First-principles data

According to r2SCAN+U, RbMn$_2$PuI$_8$ [P$\bar{3}$, No. 147] has a minimum manganese–iodine bond distance d$_{min}$ of 2.64 angstrom, a minimum plutonium–iodine bond distance d$_{min}$ of 3.12 angstrom and a minimum rubidium–iodine bond distance d$_{min}$ of 4.34 angstrom.